crystal, space group, case, method, remark, isotropic ²⁹Si hyperfine coupling a [MHz], axial ²⁹Si hyperfine coupling b (A∥ = a + 2b) [MHz]
sinoite (disilicon dinitride oxide), -, "missing N atom neighboring a substitutional F impurity at the O site, charge -1, spin 1/2, about C1 symmetry, nucleus: Si with 1 F at 1.68 Å, 2 N at 1.82 Å and 1 Si at 2.51 Å, with the most spin", PBEsol on HSE06 geometries, the isotropic part lacks core polarization, -276, -25.2
diamond cubic Si, Fd-3m, "Fe on Si's site, charge 0, spin 2, about Cs symmetry, nucleus: Si with 4 Si at 2.35 to 2.36 Å, 5.94 Å from the atom with the most spin, mean of 2 alike", r²SCAN on HSE06 geometries, the isotropic part lacks core polarization, -4.38, -0.74
beta-silicon nitride, P63/m, "substitutional Ge impurity at the N site, charge 0, spin 1/2, on the N site with 3 Si at a mean 1.73 Å, about C3h symmetry, nucleus: Si with 4 N at 1.74 to 1.76 Å, 3.37 Å from the atom with the most spin, mean of 6 alike", DD-PBE0 on HSE06 geometries, this charge is never the stable one; the isotropic part lacks core polarization, 2.42, -0.27
4H-silicon carbide, P63mc, "interstitial Ni atom, 4H polytype, charge +1, spin 1/2, about Cs symmetry, nucleus: Si with 4 C at 1.85 to 2.06 Å and 1 Ni at 2.22 Å, 2.22 Å from the atom with the most spin, mean of 2 alike", DD-PBE0 on HSE06 geometries, the isotropic part lacks core polarization, 13.9, -1.48
alpha-quartz silicon dioxide, -, "substitutional As impurity at the Si site, charge 0, spin 1/2, about C2 symmetry, nucleus: Si with 4 O at 1.61 to 1.63 Å, 3.13 Å from the atom with the most spin, mean of 2 alike", r²SCAN on HSE06 geometries, this charge is never the stable one; the isotropic part lacks core polarization, 0.53, 0.28